DFT results

[ωB97M-V//ωB97X-D3(BJ)] the gas-phase abstraction Rh(acac)(cod) + CH3 → Rh(cyclo[CH2CH2CHCHCH2CHCHCH])(acac) + CH4, acac: acetylacetonate, cod: 1,5-cyclooctadiene: Eckart-barrier tunneling enhancement factor at the highest saddle point at 100 °C = 5.5, Eckart-barrier tunneling enhancement factor at the highest saddle point at 200 °C = 2.8, Eckart-barrier tunneling enhancement factor at the highest saddle point at 300 °C = 2, Eckart-barrier tunneling enhancement factor at the highest saddle point at 400 °C = 1.6
[DFT-HSE06] wurtzite ZnO, Li-N pair (LiZn–NO), charge -1, spin 1/2, about C3v symmetry, nucleus: Li with 3 O at 1.92 Å and 1 N at 2.32 Å, part of the defect, 2.32 Å from the atom with the most spin: isotropic HFCC of ⁷Li = 7.81 MHz, dipolar HFCC A_dip of ⁷Li (A∥ = A_iso + 2A_dip) = 3.43 MHz, e²qQ/h for ⁷Li = -0.28 MHz, asymmetry of the EFG tensor = 0.00, local spin population from Voronoi analysis = 0.040 electrons, net s-electron spin within the atom's projector augmented-wave sphere = 0.001 electrons
[r²SCAN+rVV10] wurtzite AlN co-doped with Ca (16.7% of cation sites) and Hf (16.7% of cation sites), (0001)-oriented film at -3% epitaxial strain, biaxial, one Al32Ca8Hf8N48 special quasirandom structure, uniform switching through the hexagonal layered (h-BN-type) phase: mean anion displacement relative to the cations = 1.293 Å, effective charge per anion over the polarization reversal path = -2.93 e
[RPBE//r²SCAN+rVV10] initially bare Cu(100), after adsorbing 1.0 F per nm², 1.01 nm² cell (remark: r2SCAN+rVV10 missed its lab check on level shifts): work function = 4.63 eV, work function change relative to the unmodified surface = 0.29 eV